Calculated properties

Sc3BiSe6 [P21/m] | r²SCANh | computed band gap: 2.01 eV
ordered GaSe0.5S0.5, point defect I_Se in a sheet, 1 in 8 | DFT-r2SCAN (remark: doubtful) | electron affinity (EA): 4.08 eV